{"formula": "LuPb₂NbO₆", "sg": "P4/mmm", "xc": "CHGNet 0.3.0 (machine-learned potential)", "remark": "without LO-TO splitting", "top zone-centre optical mode [cm-1]": 720}